Calculations on F on O's site next to a vacancy of Ti in rutile TiO2 in P42/mnm (charge -3) with r²SCAN (remark: such values missed their lab check, which had only other elements) yield an initial-state Ti 2p core-level shift ΔEB with respect to the perfect crystal for the atom at 2.2 Å from the defect centre of -0.23 eV, an initial-state Ti 2p core-level shift ΔEB with respect to the perfect crystal for the atom at 2.8 Å from the defect centre of -0.05 eV, an initial-state Ti 2p BE shift vs. the perfect crystal (avg. of 3 atoms, 3.3 Å from defect center) of -0.33 eV, an initial-state Ti 2p core-level shift ΔEB with respect to the perfect crystal for the atom at 3.7 Å from the defect centre of -0.58 eV, an initial-state Ti 2p core-level shift ΔEB with respect to the perfect crystal for the atom at 3.9 Å from the defect centre of -0.31 eV and an initial-state Ti 2p core-level shift ΔEB with respect to the perfect crystal for the atom at 4.5 Å from the defect centre of -0.37 eV.